Simulation summary

When PbCd2SnSe4 (Pmmm) is calculated with r2SCAN, the density of electronic states g(E) within roughly 0.4 eV on either side of the Fermi level is 0.145 states/eV per atom. When α-Fe (magnetic configuration: parallel) is calculated with WC, the density of electronic states g(E) within roughly 0.4 eV on either side of the Fermi level is 0.945 states/eV per atom, the DOS spin polarization near EF is 35.85 % and the maximum atom-resolved spin moment is 2.131 μ_B. In the lab, Fe (bcc, Im-3m) shows an ordered moment of 2.2 μB (for Fe, 0 K, neutron diffraction).